Computed values

When MgSnSe2 (space group P4/mmm) is calculated with LDA (VWN), the near-Fermi-level density of states (DOS, window half-width ≈ 0.2 eV) is 0.099 states/eV per atom. When ZrCuAl (space group Imma) is calculated with DFT (PBEsol), the near-Fermi-level density of states (DOS, window half-width ≈ 0.2 eV) is 1.147 states/eV per atom. We ran hybrid DFT (HSE06) on Y5CSe4 (space group I4/m) and found that its near-Fermi-level density of states (DOS, window half-width ≈ 0.2 eV) is 0.390 states/eV per atom. When Cu3AsS4 (space group P-43m) ((001) biaxial strain, ε_∥ = -2.4%, ε_⊥ = 0) is calculated with DFT (PBEsol), the near-Fermi-level density of states (DOS, window half-width ≈ 0.2 eV) is 0.247 states/eV per atom, the strain energy E_s is 12.69 meV per atom and the avg. in-plane stress (+ = tension) is -4.874 GPa. We ran SCAN on PdAu3Ga6 (space group P3m1) (pressure: 16 GPa) and found that its near-Fermi-level density of states (DOS, window half-width ≈ 0.2 eV) is 0.249 states/eV per atom. When ZrNbSi2Bi2 (space group P4mm) (+2.4% [001] uniaxial strain, lateral dimensions fixed) is calculated with vdW-DF-cx (remark: doubtful), the near-Fermi-level density of states (DOS, window half-width ≈ 0.2 eV) is 0.315 states/eV per atom. When Ti2Cu3 (space group P4/nmm) is calculated with DFT (r2SCAN), the near-Fermi-level density of states (DOS, window half-width ≈ 0.2 eV) is 0.341 states/eV per atom, the spin polarization P close to the Fermi level is -1.64 % and the maximum spin magnetic moment on a single atom is 0.361 μ_B. When Ag2Te3 (space group Immm) is calculated with r2SCAN+SOC, the near-Fermi-level density of states (DOS, window half-width ≈ 0.2 eV) is 0.274 states/eV per atom. We ran DFT (LDA) on ZrWSnS6 (space group P3m1) and found that its near-Fermi-level density of states (DOS, window half-width ≈ 0.2 eV) is 0.228 states/eV per atom. We ran DFT (r2SCAN) on Cu2SnTe3 (space group Imm2) (pressure: 1 GPa) and found that its near-Fermi-level density of states (DOS, window half-width ≈ 0.2 eV) is 0.086 states/eV per atom. When NbSiSe (space group P4/nmm) is calculated with DFT (LDA), the near-Fermi-level density of states (DOS, window half-width ≈ 0.2 eV) is 0.448 states/eV per atom. We ran LAK on In3PBi2 (space group P4/mmm) and found that its near-Fermi-level density of states (DOS, window half-width ≈ 0.2 eV) is 0.476 states/eV per atom. We ran DFT (PBEsol) on RhPdP (space group P4/nmm) (on the lattice of RhPdAs) and found that its near-Fermi-level density of states (DOS, window half-width ≈ 0.2 eV) is 0.174 states/eV per atom, its VRH shear modulus G is 39.57 GPa, its aggregate Young's modulus Y (VRH) is 106.5 GPa, its elastic modulus C11 is 181.2 GPa, its elastic modulus C12 is 104.6 GPa and its elastic modulus C13 is 56.79 GPa. When ErAgIn (space group P-62m) is calculated with WC, the near-Fermi-level density of states (DOS, window half-width ≈ 0.2 eV) is 6.194 states/eV per atom, the spin polarization P close to the Fermi level is -88.48 % and the maximum spin magnetic moment on a single atom is 2.457 μ_B. When AgZnBi (space group C2/m) (+2.4% biaxial strain in the (010) plane) is calculated with DFT (LDA), the near-Fermi-level density of states (DOS, window half-width ≈ 0.2 eV) is 0.269 states/eV per atom. When Ti2Ta5 (space group R-3m) (under uniaxial strain of +1% in the [11-20] direction) is calculated with DFT (PBEsol), the near-Fermi-level density of states (DOS, window half-width ≈ 0.2 eV) is 1.648 states/eV per atom, the strain energy E_s is 0.788 meV per atom and the stress along the uniaxial loading direction (positive for tension) is 1.466 GPa. When AgSbTe2 (silver antimony telluride) (space group Cmmm) (using the AuSbTe2 cell parameters) is calculated with hybrid DFT (HSE06), the near-Fermi-level density of states (DOS, window half-width ≈ 0.2 eV) is 0.233 states/eV per atom. When V5OsSi2 (space group P-4m2) is calculated with DFT (r2SCAN), the near-Fermi-level density of states (DOS, window half-width ≈ 0.2 eV) is 0.464 states/eV per atom. We ran DFT (r2SCAN) on LaAu4Sn3 (space group P4/mmm) and found that its near-Fermi-level density of states (DOS, window half-width ≈ 0.2 eV) is 0.397 states/eV per atom. When Al4Co5 (space group I4/mmm) (using the Fe4Co5 cell parameters) is calculated with HSE12s, the near-Fermi-level density of states (DOS, window half-width ≈ 0.2 eV) is 0.226 states/eV per atom and the maximum spin magnetic moment on a single atom is 1.921 μ_B. We ran DFT (r2SCAN) on RuGe (space group P6_3/mmc) (initial structure: NiAs type) and found that its near-Fermi-level density of states (DOS, window half-width ≈ 0.2 eV) is 0.498 states/eV per atom and its ΔE relative to P213 is 136.4 meV per atom. When NpFe2Si2 (space group I4/mmm) is calculated with PBEsol+SOC, the near-Fermi-level density of states (DOS, window half-width ≈ 0.2 eV) is 1.622 states/eV per atom, the maximum spin magnetic moment on a single atom is 2.550 μ_B and the maximum on-site orbital magnetic moment (absolute value) is 2.929 μ_B. When La6In2N (space group Fm-3m) is calculated with DFT (r2SCAN), the near-Fermi-level density of states (DOS, window half-width ≈ 0.2 eV) is 0.741 states/eV per atom. We ran WC on cubic perovskite SrNbO3 (space group Pm-3m) and found that its near-Fermi-level density of states (DOS, window half-width ≈ 0.2 eV) is 0.243 states/eV per atom. We ran DFT (r2SCAN) on Mo4AlRuN2 (space group P-6m2) (under uniaxial strain of -0.5% in the [11-20] direction) and found that its near-Fermi-level density of states (DOS, window half-width ≈ 0.2 eV) is 0.616 states/eV per atom, its strain energy E_s is 0.085 meV per atom and its stress along the uniaxial loading direction (positive for tension) is -0.775 GPa. We ran DFT (PBEsol) on CoPt7 (space group I4/mmm) and found that its near-Fermi-level density of states (DOS, window half-width ≈ 0.2 eV) is 1.406 states/eV per atom, its spin polarization P close to the Fermi level is -24.07 %, its maximum spin magnetic moment on a single atom is 2.016 μ_B, its MAE density (easy axis if positive) is -0.235 MJ/m³ and its orbital magnetic moment μ_L of the most magnetic species is 0.008 μ_B. When SrAg2Pb2 (space group P4/nmm) is calculated with OFR2 (remark: doubtful), the near-Fermi-level density of states (DOS, window half-width ≈ 0.2 eV) is 0.506 states/eV per atom. When PdAg2S (space group Cmcm) is calculated with DFT (r2SCAN), the near-Fermi-level density of states (DOS, window half-width ≈ 0.2 eV) is 0.107 states/eV per atom. We ran DFT (r2SCAN) on ZrTi4Ir (space group C2/m) ((001) in-plane biaxial strain of +2.25%) and found that its near-Fermi-level density of states (DOS, window half-width ≈ 0.2 eV) is 0.967 states/eV per atom, its strain energy E_s is 11.96 meV per atom and its avg. in-plane stress (+ = tension) is 5.243 GPa. We ran PBEsol+SOC on Au3Cd (space group I4/mmm) and found that its near-Fermi-level density of states (DOS, window half-width ≈ 0.2 eV) is 0.311 states/eV per atom and its ⟨v_F⟩ is 11.91 10⁵ m/s. When Cd2OSe (space group P4/nmm) is calculated with BEEF-vdW, the near-Fermi-level density of states (DOS, window half-width ≈ 0.2 eV) is 0.233 states/eV per atom. When Pt (space group Fm-3m) (-1.2% uniaxial strain along [001]) is calculated with DFT (LDA), the near-Fermi-level density of states (DOS, window half-width ≈ 0.2 eV) is 1.839 states/eV per atom and the ⟨v_F⟩ is 4.199 10⁵ m/s.